Simulation summary

1. Nb₄IrRhAl₆ (P3̄m1): LDA (remark: doubtful: it includes the strain energy of another functional's geometry) formation energy referenced to the P63/mmc phases of Nb₂IrAl₃ and Nb₂RhAl₃ 0.308 meV/atom